Simulation summary

formula, symmetry, experimental value, theory, result
Ta3V, No. 12, -, r2SCAN, calculated band gap 0.0 eV
GaSe, No. 14, "GaSe (hexagonal, P63/mmc): density = 5.03 g/cm³", vdW-DF-cx, density 5.49 g/cm³; energy above competing phases 86 meV/atom